Simulation summary

With DFT (PBE), we obtain for the Sn2CuAu (001) surface [Pnnm, No. 58] (8.7 Å film) a mean distance to the nearest neighbour of 2.707 Å, a distance between the film's outermost nuclei of 6.662 Å and a shortest distance between two atoms of 2.661 Å.

Calculations on the Al2YN3 (100) surface [P2_1/m, No. 11] (16.7 Å film) with r2SCAN meta-GGA yield a mean distance to the nearest neighbour of 1.991 Å, a distance between the film's outermost nuclei of 15.66 Å and a shortest distance between two atoms of 1.827 Å.

Calculations on the Sn2Si3C2Ge3 (010) surface [Cm, No. 8] (7.5 Å film) with DFT (PBE) yield a mean distance to the nearest neighbour of 2.093 Å, a distance between the film's outermost nuclei of 7.149 Å and a shortest distance between two atoms of 1.779 Å.

With DFT (PBE), we obtain for the B2 TiCo (110) surface (4.2 Å film) a mean distance to the nearest neighbour of 2.390 Å, a distance between the film's outermost nuclei of 2.150 Å and a shortest distance between two atoms of 2.390 Å.

Calculations on the (100) surface of HfTiC [Cmmm] (3.5 Å film) with DFT (PBE) yield a mean distance to the nearest neighbour of 2.163 Å, a distance between the film's outermost nuclei of 2.622 Å and a shortest distance between two atoms of 2.091 Å.

Calculations on the Ca3BN3 (110) surface [P4/mmm, No. 123] (12.6 Å film) with DFT (PBE) yield a mean distance to the nearest neighbour of 1.898 Å, a distance between the film's outermost nuclei of 10.13 Å and a shortest distance between two atoms of 1.354 Å.

Calculations on the ordered Ga0.5Al0.5P (11-20) surface [P3m1, No. 156] (5.7 Å film) with DFT-LDA yield a mean distance to the nearest neighbour of 2.310 Å, a distance between the film's outermost nuclei of 4.190 Å and a shortest distance between two atoms of 2.277 Å.

With DFT (PBE), we obtain for the (11-20) surface of Hg2PBr [R3m] (4.3 Å film) a mean distance to the nearest neighbour of 2.494 Å, a distance between the film's outermost nuclei of 3.067 Å and a shortest distance between two atoms of 2.442 Å.

With DFT (PBEsol), we obtain for the (11-20) surface of AlCu [P-6m2] (11.0 Å film) a mean distance to the nearest neighbour of 2.484 Å, a distance between the film's outermost nuclei of 9.713 Å and a shortest distance between two atoms of 2.429 Å.

Calculations on the Al3Ga2ScN6 (010) surface [C2/m, No. 12] (13.4 Å film) with DFT (PBE) yield a mean distance to the nearest neighbour of 2.009 Å, a distance between the film's outermost nuclei of 11.88 Å and a shortest distance between two atoms of 1.950 Å.

With DFT (PBE), we obtain for the (11-20) surface of CdHgSe2 [P3m1] (4.4 Å film) a mean distance to the nearest neighbour of 2.600 Å, a distance between the film's outermost nuclei of 2.630 Å and a shortest distance between two atoms of 2.599 Å.

With rev-vdW-DF2, we obtain for a sheet of 2H-WS2 [P63/mmc] (4 layers) a mean distance to the nearest neighbour of 2.416 Å, a height between the outermost atoms of 21.81 Å and a mean spacing of the layers of 6.218 Å.

Calculations on the ordered Zr0.5Ti0.5Si (010) surface [P2_1/m, No. 11] (5.5 Å film) with DFT (PBEsol) yield a mean distance to the nearest neighbour of 2.487 Å, a distance between the film's outermost nuclei of 3.892 Å and a shortest distance between two atoms of 2.372 Å.

Calculations on a 2D slab of Sn3S4Se2 [C2/m, No. 12] (2 layers) with PBE+D3(BJ) yield a mean distance to the nearest neighbour of 2.605 Å, a height between the outermost atoms of 9.251 Å and a mean spacing of the layers of 5.935 Å.

With DFT (PBE), we obtain for the RhGe (001) surface [Pnma, No. 62] (6.5 Å film) a mean distance to the nearest neighbour of 2.461 Å, a distance between the film's outermost nuclei of 5.450 Å and a shortest distance between two atoms of 2.456 Å.

Calculations on the (010) surface of TaNb [Cmmm] (9.3 Å film) with DFT (PBEsol) yield a mean distance to the nearest neighbour of 2.754 Å, a distance between the film's outermost nuclei of 6.792 Å and a shortest distance between two atoms of 2.748 Å.

Calculations on the Cu2BaAs2 (101) surface [I4/mmm, No. 139] (3.9 Å film) with r2SCAN meta-GGA yield a mean distance to the nearest neighbour of 2.532 Å, a distance between the film's outermost nuclei of 2.885 Å and a shortest distance between two atoms of 2.356 Å.

Calculations on the CrMoSiGe (001) surface [P2_1, No. 4] (9.7 Å film) with DFT (PBE) yield a mean distance to the nearest neighbour of 2.446 Å, a distance between the film's outermost nuclei of 8.614 Å and a shortest distance between two atoms of 2.382 Å.

With r2SCAN meta-GGA, we obtain for the B2 IrY (110) surface [Pm-3m, No. 221] (9.6 Å film) a mean distance to the nearest neighbour of 2.880 Å, a distance between the film's outermost nuclei of 7.376 Å and a shortest distance between two atoms of 2.823 Å.

Calculations on the GaPd2 (001) surface [Pnma, No. 62] (11.7 Å film) with DFT (PBEsol) yield a mean distance to the nearest neighbour of 2.521 Å, a distance between the film's outermost nuclei of 10.37 Å and a shortest distance between two atoms of 2.435 Å.

With r2SCAN+D3(BJ), we obtain for a 2D slab of InS [P6_3/mmc, No. 194] (2 layers) a mean distance to the nearest neighbour of 2.521 Å, a height between the outermost atoms of 13.33 Å and a mean spacing of the layers of 8.191 Å.

With DFT (PBE), we obtain for the gamma-MoC (11-20) surface (4.4 Å film) a mean distance to the nearest neighbour of 2.075 Å, a distance between the film's outermost nuclei of 2.687 Å and a shortest distance between two atoms of 2.035 Å.

Calculations on the (100) surface of epsilon-Ag3Sn [Pmmn] (4.8 Å film) with DFT (PBEsol) yield a mean distance to the nearest neighbour of 2.914 Å, a distance between the film's outermost nuclei of 2.540 Å and a shortest distance between two atoms of 2.905 Å.

Calculations on the NiPtGeSi (100) surface [Pmn2_1, No. 31] (7.1 Å film) with DFT (PBE) yield a mean distance to the nearest neighbour of 2.355 Å, a distance between the film's outermost nuclei of 5.496 Å and a shortest distance between two atoms of 2.273 Å.

With DFT (PBEsol), we obtain for the (10-10) surface of Sn3STe2 [P-3m1] (15.0 Å film) a mean distance to the nearest neighbour of 2.885 Å, a distance between the film's outermost nuclei of 13.93 Å and a shortest distance between two atoms of 2.674 Å.

With DFT (PBE), we obtain for the W2TaN3 (10-10) surface [P-62c, No. 190] (8.7 Å film) a mean distance to the nearest neighbour of 2.144 Å, a distance between the film's outermost nuclei of 7.086 Å and a shortest distance between two atoms of 2.087 Å.

With PBE+D3(BJ), we obtain for a 2D slab of alpha-PtO2 [P6_3mc, No. 186] (4 layers) a mean distance to the nearest neighbour of 2.045 Å, a height between the outermost atoms of 14.68 Å and a mean spacing of the layers of 4.262 Å.

With DFT (PBE), we obtain for the (11-20) surface of Pb2SnS2Se [P3m1] (6.4 Å film) a mean distance to the nearest neighbour of 2.659 Å, a distance between the film's outermost nuclei of 4.182 Å and a shortest distance between two atoms of 2.537 Å.

Calculations on the PdFe (10-10) surface [R-3m, No. 166] (4.6 Å film) with DFT (PBEsol) yield a mean distance to the nearest neighbour of 2.458 Å, a distance between the film's outermost nuclei of 3.491 Å and a shortest distance between two atoms of 2.349 Å.

With DFT (PBE), we obtain for the (110) surface of Cs2SnBr2I4 [Imm2] (20.6 Å film) a mean distance to the nearest neighbour of 3.068 Å, a distance between the film's outermost nuclei of 17.17 Å and a shortest distance between two atoms of 2.658 Å.

Calculations on a 2D slab of Pt3VSe8 [P-3m1, No. 164] (2 layers) with PBE+D3(BJ) yield a mean distance to the nearest neighbour of 2.502 Å, a height between the outermost atoms of 7.808 Å and a mean spacing of the layers of 5.062 Å.

With rev-vdW-DF2, we obtain for a sheet of SnCuO2 [Cm] (2 layers) a mean distance to the nearest neighbour of 1.965 Å, a height between the outermost atoms of 16.01 Å and a mean spacing of the layers of 9.598 Å.